Calculated properties

According to CCSD(T)//ωB97X-D3(BJ), the gas-phase dissociative ionization e⁻ + MgCl(OtBu) → Mg(OtBu) + Cl⁺ + 2 e⁻ (remark: not checked against measurements) has a thermochemical threshold energy at 0 K of 17.69 eV.

At the B2GP-PLYP-D3(BJ)//ωB97X-D3(BJ) level, the gas-phase dissociative ionization e⁻ + NiF(iPr-amd) → NiF + iPr-amd⁺ (rearranged) + 2 e⁻ (iPr-amd: N,N'-diisopropylacetamidinato) (remark: not checked against measurements) shows a thermochemical threshold energy at 0 K of 9.07 eV.

According to CCSD(T)//ωB97X-D3(BJ), gas-phase dissociative attachment (e + NbF5(OH2) → H2O + NbF5⁻) (remark: not checked against measurements) has a thermochemical threshold energy at 0 K of -1.08 eV.

According to ωB97M-V//ωB97X-D3(BJ), the gas-phase dissociative ionization e⁻ + MnCp(CO)(NH3) → MnCp(CO)⁺ + NH3 + 2 e⁻ (remark: not checked against measurements; a ground state's spin is unsure) has a thermochemical threshold energy at 0 K of 6.63 eV.

At the PBE0-D3(BJ)//ωB97X-D3(BJ) level, the gas-phase dissociative electron attachment e⁻ + NbCl5(NMe3) → NbCl5⁻ + NMe3 (remark: not checked against measurements) shows a thermochemical threshold energy at 0 K of -2.27 eV.

According to B2GP-PLYP-D3(BJ)//ωB97X-D3(BJ), the gas-phase dissociative ionization e⁻ + Te(NH2)(OtBu) → Te(NH2) + OtBu⁺ (rearranged) + 2 e⁻ (remark: not checked against measurements) has a thermochemical threshold energy at 0 K of 8.25 eV.

According to CCSD(T)//ωB97X-D3(BJ), the gas-phase dissociative electron attachment e⁻ + Ru(MeCp)H → RuH⁻ + MeCp (remark: not checked against measurements; some of this molecule's thresholds have a large triples correction) has a thermochemical threshold energy at 0 K of 3.37 eV.

At the r2SCAN-D4//ωB97X-D3(BJ) level, the gas-phase dissociative ionization e⁻ + PdCl2(cod) → PdCl2 + cod⁺ + 2 e⁻ (cod: 1,5-cyclooctadiene) (remark: not checked against measurements) shows a thermochemical threshold energy at 0 K of 11.16 eV.

At the PBE0-D3(BJ)//ωB97X-D3(BJ) level, the gas-phase dissociative electron attachment e⁻ + Mg(NH2)(NHtBu) → Mg(NHtBu)⁻ + NH2 (remark: not checked against measurements) shows a thermochemical threshold energy at 0 K of 2.36 eV.

At the ωB97M-V//ωB97X-D3(BJ) level, the gas-phase dissociative ionization e⁻ + Ge(NH2)(dmamp) → Ge(NH2) + dmamp⁺ (rearranged) + 2 e⁻ (dmamp: 1-dimethylamino-2-methyl-2-propoxo) (remark: not checked against measurements) shows a thermochemical threshold energy at 0 K of 8.77 eV.

According to B2GP-PLYP-D3(BJ)//ωB97X-D3(BJ), the gas-phase dissociative ionization e⁻ + MnEt(CO)4 → MnEt(CO)3 + CO⁺ + 2 e⁻ (remark: not checked against measurements) has a thermochemical threshold energy at 0 K of 15.81 eV.

According to ωB97M-V//ωB97X-D3(BJ), the gas-phase dissociative electron attachment e⁻ + La(NH2)(NEtMe)2 → La(NEtMe)2⁻ + NH2 (remark: not checked against measurements) has a thermochemical threshold energy at 0 K of 3.51 eV.